DFT results

When tetragonal silicon disulfide is calculated with r2SCAN+rVV10, the Eb (indirect exciton, incl. ionic screening) is 0.1202 eV, the Eb (lowest exciton, electronic + ionic screening) is 0.1202 eV, the radius of the lowest excitonic state with phonon screening is 8.6 Å, the energy below which phonons contribute 90% of the ionic screening is 73 meV and the relative reduction in binding energy of the lowest exciton (direct or indirect) due to ionic screening is 34 %.
We ran r2SCAN+rVV10 on RbBiSiS4 [P21/c] and found that its Eb (indirect exciton, incl. ionic screening) is 0.1091 eV, its Eb (lowest exciton, electronic + ionic screening) is 0.1091 eV, its radius of the lowest excitonic state with phonon screening is 5.7 Å, its energy below which phonons contribute 90% of the ionic screening is 65 meV and its relative reduction in binding energy of the lowest exciton (direct or indirect) due to ionic screening is 56 %.